Computed values

Calculations on Rh$_{\mathrm{Hf}}$ in monoclinic HfO$_{2}$ (total magnetic moment 1 μB for q = -4 and 0 μB for q = -5) with DD-r2SCAN (remark: one charge is never the lowest (negative U); such values missed their lab check) yield a lattice relaxation energy in charge state -4, starting from the relaxed structure of charge state -5 of 1.12 eV, a Huang–Rhys factor in charge state -4, starting from the geometry of charge state -5 of 43, an effective phonon energy ħΩ in charge state -4, along the -4/-5 configuration coordinate of 21 meV, a lattice relaxation energy in charge state -5, starting from the relaxed structure of charge state -4 of 1.38 eV, a Huang–Rhys factor in charge state -5, starting from the geometry of charge state -4 of 55 and an effective phonon energy ħΩ in charge state -5, along the -4/-5 configuration coordinate of 21 meV.